Calculated properties

* MoFeP2 [P63/mmc], no spin: r2SCAN meta-GGA density 6.80 g/cm³, cohesive energy 4.74 eV/atom, states at Fermi level 0.59 per eV per atom